Calculated properties

Within rVV10, triclinic C₆H₁₂N₂O₈ (space group P1̄) (at 2 GPa) (remark: doubtful) is found to have a conduction-band effective mass of 4.03 m_0.

Within hybrid DFT (HSE06), triclinic HgSe₃Zn₂ (space group P1) (on the lattice of Zn2HgS3) (remark: doubtful) is found to have a conduction-band effective mass of 0.15 m_0.